Simulation summary

Crystal  Space group  Case  Functional  Result
monoclinic AlGa₁₁  No. 8  -  DFT-r2SCAN  density of states within about 0.4 eV of the Fermi energy 0.227 states/eV per atom; highest zone-center phonon frequency of the computed cell 371.1 1/cm
In5N2PSbAs  Cm  -  r²SCAN+SOC  density of states within about 0.4 eV of the Fermi energy 0.086 states/eV per atom
trigonal BaRu₂O₆  No. 162  -  r²SCAN+SOC  density of states within about 0.4 eV of the Fermi energy 0.567 states/eV per atom
SrNi2Si2N  Fmmm  -  DFT-PBEsol  density of states within about 0.4 eV of the Fermi energy 0.351 states/eV per atom
orthorhombic CaCdCu₄O₆  No. 25  +3% (100) biaxial strain  DFT-r2SCAN  density of states within about 0.4 eV of the Fermi energy 0.293 states/eV per atom; elastic strain energy 7.252 meV atom⁻¹; ⟨σ_∥⟩ (tension positive) 3.183 GPa
cubic MgGa₅O₈  No. 216  -  DFT-r2SCAN  density of states within about 0.4 eV of the Fermi energy 0.083 states/eV per atom
Ag3Ga3S3Te2Se  P31m  -  r²SCAN+D3(BJ)  density of states within about 0.4 eV of the Fermi energy 0.460 states/eV per atom
orthorhombic Ca₄RuIrRh₂N₄  No. 69  -  DFT-r2SCAN  density of states within about 0.4 eV of the Fermi energy 0.430 states/eV per atom; highest zone-center phonon frequency of the computed cell 796.3 1/cm; energy of mixing ΔE_mix (reference states: Ca₂IrRhN₂ and Ca₂RuRhN₂, both in space group Pmmm) -0.600 meV atom⁻¹